Calculated properties

When Bi2 Li1 O6 Ru1 [P21/c, #14] is calculated with r²SCAN, the magnitude of the Bi quadrupole coupling constant is 93.5 MHz, the position of the highest-frequency peak in the bismuth NQR spectrum is 15.1 MHz, the Ru-site V_zz is -3.17 ×10²¹ V/m², the asymmetry parameter of the electric field gradient at Ru is 0.57, the magnitude of the Ru quadrupole coupling constant is 35.3 MHz and the position of the highest-frequency peak in the ruthenium NQR spectrum is 10.0 MHz.
When In1 Mg1 Ti1 [Pmmn, #59] is calculated with r²SCAN, the magnitude of the Ti quadrupole coupling constant is 14.2 MHz, the position of the highest-frequency peak in the titanium NQR spectrum is 2.80 MHz, the In-site V_zz is 4.68 ×10²¹ V/m², the asymmetry parameter of the electric field gradient at In is 0.24, the magnitude of the In quadrupole coupling constant is 87.3 MHz and the position of the highest-frequency peak in the indium NQR spectrum is 14.5 MHz.
We ran r²SCAN+rVV10 on C10H14Cl6Ga2S2 [C2/c, #15] and found that its magnitude of the S quadrupole coupling constant is 28.8 MHz and its position of the highest-frequency peak in the sulfur NQR spectrum is 15.4 MHz.
When Ga1 Sb2 Sc6 [P-62m, #189] is calculated with r²SCAN, the magnitude of the Sb quadrupole coupling constant is 18.4 MHz and the position of the highest-frequency peak in the antimony NQR spectrum is 5.51 MHz.
When Mn1 Os3 Zr2 [R-3m, #166] is calculated with r²SCAN, the magnitude of the Mn quadrupole coupling constant is 37.8 MHz and the position of the highest-frequency peak in the manganese NQR spectrum is 11.3 MHz.
When Ti6VSb [Amm2] is calculated with r²SCAN, the magnitude of the Sb quadrupole coupling constant is 41.5 MHz and the position of the highest-frequency peak in the antimony NQR spectrum is 11.5 MHz.
We ran r²SCAN+rVV10 on C6H15SSb [P31c, #159] and found that its magnitude of the S quadrupole coupling constant is 34.0 MHz and its position of the highest-frequency peak in the sulfur NQR spectrum is 17.0 MHz.
We ran r²SCAN on lacroixite (NaAl(PO4)F) and found that its magnitude of the Al quadrupole coupling constant is 4.82 MHz, its position of the highest-frequency peak in the aluminum NQR spectrum is 1.35 MHz, its P-site V_zz is -0.65 ×10²¹ V/m², its asymmetry parameter of the electric field gradient at P is 0.93, its F-site V_zz is 10.3 ×10²¹ V/m² and its asymmetry parameter of the electric field gradient at F is 0.32.
We ran r²SCAN+rVV10 on BaMgGeS4 [P21/m] and found that its magnitude of the Mg quadrupole coupling constant is 5.19 MHz, its position of the highest-frequency peak in the magnesium NQR spectrum is 1.42 MHz, its Ge-site V_zz is -3.95 ×10²¹ V/m², its asymmetry parameter of the electric field gradient at Ge is 0.91, its magnitude of the Ge quadrupole coupling constant is 18.7 MHz and its position of the highest-frequency peak in the germanium NQR spectrum is 2.90 MHz.
We ran r²SCAN+U on Cu1 F6 Pd1 Rb2 [I4/mmm, #139] and found that its magnitude of the Cu quadrupole coupling constant is 122 MHz and its position of the highest-frequency peak in the copper NQR spectrum is 61.0 MHz.
We ran r²SCAN on Rb3Sr2BiO6 [C2/m] and found that its magnitude of the Bi quadrupole coupling constant is 49.5 MHz and its position of the highest-frequency peak in the bismuth NQR spectrum is 8.22 MHz.
When H6 Na2 Rb1 Rh1 [P-3m1, #164] is calculated with r²SCAN, the magnitude of the Na quadrupole coupling constant is 3.86 MHz, the position of the highest-frequency peak in the sodium NQR spectrum is 1.93 MHz, the Rh-site V_zz is 2.04 ×10²¹ V/m², the asymmetry parameter of the electric field gradient at Rh is 0.00, the H-site V_zz is 1.02 ×10²¹ V/m² and the asymmetry parameter of the electric field gradient at H is 0.18.
We ran r²SCAN on Mo1 Ti1 [Imma, #74] and found that its magnitude of the Mo quadrupole coupling constant is 1.75 MHz and its position of the highest-frequency peak in the molybdenum NQR spectrum is 0.522 MHz.
We ran r²SCAN on L12 MnZn3 and found that its magnitude of the Zn quadrupole coupling constant is 9.47 MHz and its position of the highest-frequency peak in the zinc NQR spectrum is 2.84 MHz.
We ran r²SCAN on Mo1 V1 W4 [P-3m1, #164] and found that its magnitude of the Mo quadrupole coupling constant is 0.808 MHz and its position of the highest-frequency peak in the molybdenum NQR spectrum is 0.242 MHz.
We ran r²SCAN+rVV10 on thallium tin trichloride [R-3, #148] and found that its magnitude of the Cl quadrupole coupling constant is 18.9 MHz and its position of the highest-frequency peak in the chlorine NQR spectrum is 9.51 MHz.
When Ag3 Al2 Ba1 [Cmcm, #63] is calculated with r²SCAN, the magnitude of the Al quadrupole coupling constant is 2.66 MHz and the position of the highest-frequency peak in the aluminum NQR spectrum is 0.795 MHz.
When Sr2Co2Ge2C [C2/m] is calculated with r²SCAN, the magnitude of the Co quadrupole coupling constant is 30.1 MHz, the position of the highest-frequency peak in the cobalt NQR spectrum is 6.26 MHz, the Ge-site V_zz is 9.14 ×10²¹ V/m², the asymmetry parameter of the electric field gradient at Ge is 0.57, the magnitude of the Ge quadrupole coupling constant is 43.3 MHz and the position of the highest-frequency peak in the germanium NQR spectrum is 7.02 MHz.
We ran r²SCAN on Ba1 Cr1 Cu1 S3 [Cmcm, #63] and found that its magnitude of the Cu quadrupole coupling constant is 3.63 MHz, its position of the highest-frequency peak in the copper NQR spectrum is 1.97 MHz, its Cr-site V_zz is 1.08 ×10²¹ V/m², its asymmetry parameter of the electric field gradient at Cr is 0.43, its magnitude of the Cr quadrupole coupling constant is 3.91 MHz and its position of the highest-frequency peak in the chromium NQR spectrum is 2.01 MHz.
When C30H40Br2O2S2 [P-1, #2] is calculated with r²SCAN+rVV10, the magnitude of the S quadrupole coupling constant is 27.0 MHz, the position of the highest-frequency peak in the sulfur NQR spectrum is 14.3 MHz, the Br-site V_zz is 73.9 ×10²¹ V/m², the asymmetry parameter of the electric field gradient at Br is 0.05, the magnitude of the Br quadrupole coupling constant is 551 MHz and the position of the highest-frequency peak in the bromine NQR spectrum is 276 MHz.
We ran r²SCAN+rVV10 on CaCuBi2 [P4/nmm] and found that its magnitude of the Cu quadrupole coupling constant is 1.61 MHz and its position of the highest-frequency peak in the copper NQR spectrum is 0.805 MHz.
When Bi1 La1 O2 Y1 [I4mm, #107] is calculated with r²SCAN, the magnitude of the O quadrupole coupling constant is 0.742 MHz and the position of the highest-frequency peak in the oxygen NQR spectrum is 0.219 MHz.
When Sc4CuGaAl2 [R-3m] is calculated with r²SCAN, the magnitude of the Ga quadrupole coupling constant is 2.08 MHz, the position of the highest-frequency peak in the gallium NQR spectrum is 1.04 MHz, the Al-site V_zz is 0.21 ×10²¹ V/m², the asymmetry parameter of the electric field gradient at Al is 0.00, the magnitude of the Al quadrupole coupling constant is 0.749 MHz and the position of the highest-frequency peak in the aluminum NQR spectrum is 0.225 MHz.
When Hf2 Ni4 Sc1 Si4 [Immm, #71] is calculated with r²SCAN, the magnitude of the Hf quadrupole coupling constant is 908 MHz, the position of the highest-frequency peak in the hafnium NQR spectrum is 181 MHz, the Ni-site V_zz is -1.84 ×10²¹ V/m², the asymmetry parameter of the electric field gradient at Ni is 0.81, the magnitude of the Ni quadrupole coupling constant is 7.22 MHz and the position of the highest-frequency peak in the nickel NQR spectrum is 3.98 MHz.